{"formula": "(110) face of germanium with one hydrogen atom bonded to each outermost atom", "case": "recoil ejection of H from the surface, hydrogen at the very top of the slab, attached through 1 H–Ge bond, recoiling perpendicularly outward, 0 K, 1.36 nm² cell", "xc": "r2SCAN molecular dynamics", "remark": "not checked against measurements", "estimated final outward KE of ejected H following a recoil of 3.397 eV [eV]": 0.11, "estimated final outward KE of ejected H following a recoil of 4.706 eV [eV]": 1.47}
{"formula": "(111) face of silicon with one hydrogen atom bonded to each outermost atom", "case": "recoil ejection of H from the surface, highest-lying H (1 H-Si bond to the surface) kicked 50° from the outward normal at a random open azimuth, 1.15 nm² in-plane cell, 0 K", "xc": "r2SCAN molecular dynamics", "remark": "not checked against measurements", "estimated final outward KE of ejected H following a recoil of 4.932 eV [eV]": 0.08, "estimated final outward KE of ejected H following a recoil of 6.222 eV [eV]": 0.53, "estimated final outward KE of ejected H following a recoil of 8.103 eV [eV]": 1.24}